When an O atom (bonded to 1 In, 1 Ga and 1 Zn; 3.20 Å from the defect) at an O vacancy (charge +2; the missing O was bonded to 1 In, 1 Ga and 1 Zn; nearest metals In at 2.5 Å, Zn at 2.7 Å, Ga at 2.8 Å, Zn at 3.0 Å and In at 3.1 Å) in amorphous InGaZnO$_4$ with a low mass density of 5.24 g cm⁻³ is calculated with LAK on r2SCAN geometries (remark: such values missed their lab check; a learned potential made the glass), the quadrupole coupling C_Q of ¹⁷O is 4.98 MHz.
We ran r2SCAN + T-matrix and Boltzmann transport on interstitial Ni in zinc-blende AlAs (space group F-43m) (neutral, 1e20 defects/cm³) (remark: this method missed its lab check) and found that its lattice thermal conductivity at 200 K is 51.0 W/(m K), its lattice thermal conductivity at 400 K is 29.7 W/(m K) and its lattice thermal conductivity at 600 K is 21.6 W/(m K).
When the gas-phase dissociative ionization e⁻ + VOCl2 → VOCl⁺ + Cl + 2 e⁻ is calculated with r2SCAN-D4//ωB97X-D3(BJ) (remark: not checked against measurements; an electronic state is unsure), the thermochemical threshold energy at 0 K is 12.96 eV.
When the gas-phase ion-pair formation e⁻ + Ta(OH)4 → Ta(OH)3⁺ + OH⁻ + e⁻ is calculated with CCSD(T)//ωB97X-D3(BJ) (remark: not checked against measurements), the thermochemical threshold energy at 0 K is 8.90 eV.
We ran ωB97M-V/SMD//B3LYP-D4 on hydrolytic Ge–Ge scission of GeH(GeH$_3$)(SiH$_3$)-GeH$_3$, a cluster model for SiGe, in water (microsolvated by 3 additional waters, in pure water, direct adduct-free channel) (remark: this method missed its lab check; a lower path may exist; ωB97M-V's barriers for Ge and SiGe are far above those from measured etch rates) and found that its Gibbs energy barrier at 25 °C (largest rise from the reactants or any minimum reached first) is 174.7 kJ/mol and its log10 of the Eyring rate per bond in s⁻¹ (25 °C, in pure water) is -17.8.
When the reaction C5H7O2* + H2O → Hacac + OH* at a full inhibitor layer of acetylacetone (enol) (bound by Hacac + OH* → C5H7O2* + H2O; 2.8 per nm²) on Cu2O(100) with 5.6 bridging OH per nm² (a model of copper's native oxide) (1.43 nm² cell) is calculated with optB88-vdW//r2SCAN+rVV10 (remark: r2SCAN+rVV10 missed its lab check on layers' densities and losses; a higher saddle may lie on the way; the saddle covers only part of the step; the top comes before the co-reactant splits), the activation barrier (from the adsorbed state) is 0.96 eV and the transition-state energy (relative to the separated reactants) is 0.46 eV.
When the reaction O-H* + Mo(NMe2)4 → O-Mo(NMe2)3* + HNMe2 (Mo(NMe2)4 = tetrakis(dimethylamido)molybdenum) at a full inhibitor layer of acetic acid (bound by AcOH + OH* → C2H3O2* + H2O; 3.4 per nm²), less one molecule per cell, on a-SiO$_2$ slab with 4.1 surface OH per nm² (1.45 nm² surface unit cell, gas-phase pressure of 10 Pa) is calculated with transition-state theory on r2SCAN+rVV10 (remark: not checked against measurements; from a constrained structure, not a true saddle; one patch of a glass that a learned potential made; the slab has a lower form; with estimated vibrations), the Arrhenius activation energy of the reaction from the adsorbed state (250 °C) is 0.16 eV, the log10 of the prefactor of the reaction from the adsorbed state in s⁻¹ (250 °C) is 13.1, the log10 of the rate constant of the reaction from the adsorbed state in s⁻¹ (250 °C) is 11.6, the log10 of the reverse rate constant in s⁻¹ (250 °C) is 5.2 and the log10 of the reaction probability per collision (250 °C) is -4.2.
When an initially clean α-Al$_2$O$_3$(0001) slab in which 0.7 oxygen atoms per nm² have each been exchanged for 2 Cl (surface unit cell of 1.37 nm²) is calculated with HSE06//r2SCAN+rVV10, the highest occupied level of the slab (relative to vacuum) is -8.04 eV and the lowest unoccupied level of the slab (relative to vacuum) is -2.47 eV.
We ran r2SCAN-D4/SMD//B3LYP-D4 on the breaking of the Si-O bond in a cluster model of SiO$_2$, SiF$_3$-OSiH$_3$, on reaction with HF$_2$⁻ in the aqueous phase (with 3 extra explicit water molecules and 1 M etchant, via an associative route) (remark: this method missed its lab check; rough, as its top isn't a saddle) and found that its Gibbs energy barrier at 25 °C (largest rise from the reactants or any minimum reached first) is 26.3 kJ/mol and its log10 of the Eyring rate per bond in s⁻¹ (25 °C, 1 mol/L of etchant) is 8.2.
When a substitutional nitrogen impurity (N_O) in an amorphous oxide of Ga and Zn in the atomic ratio 1:5 (on the site of a host O formerly bound to Zn (1.82 Å), Zn (2.05 Å), Zn (2.12 Å) and Zn (2.18 Å)) is calculated with r2SCAN meta-GGA (remark: a learned potential made the glass; not checked against measurements, and a related check on crystals missed; one site in one model), the transition level above valence band (+1/-1) is 0.26 eV.
We ran RPBE ΔSCF on r2SCAN+rVV10 geometries on a Ga atom (in CH3Ga; bonded to C, and to 3 Rh of the surface) of reacted GaMe3 (split into CH3Ga (on Rh) and 2 × CH3 (on Rh)) on bare Rh(111) (coverage 1.01 per nm²) (remark: not checked against measurements; other products may be lower) and found that its core-level Ga 2p3/2 binding-energy shift (relative to Ga bonded to 3 C in gaseous GaMe3, after adding the adsorbate-free surface's work function) is -1.92 eV.
We ran DFT (PBEsol) on wurtzite Al0.75Sc0.25N with La on 8.33% of the cation sites ((0001) film at +1% biaxial strain, one quasi-random Al32Sc12La4N48 cell) (remark: not checked against measurements) and found that its lattice constant a is 3.330 Å and its lattice constant c is 5.017 Å.